{"formula": "AuGe2SiP4", "sg": "Fmm2", "xc": "SOGGA", "remark": "doubtful: it relaxed to a cell whose proportions differ from the given one's by over 8%", "formation energy [eV/atom]": -0.03}